DFT results

We ran Stillinger-Weber (force field) on monoclinic Hg2Zn2Se3Te [Cm] (-1.2% biaxial strain in the (001) plane) and found that its volume is 26.4 Å³/atom.